Simulation summary

[PET-OMAD-S (machine-learned potential)] Ag2CdGeTe2Se2 (C2, #5), +1.5% biaxial strain in the (100) plane (remark: without LO-TO splitting): top zone-centre optical mode = 242 cm⁻¹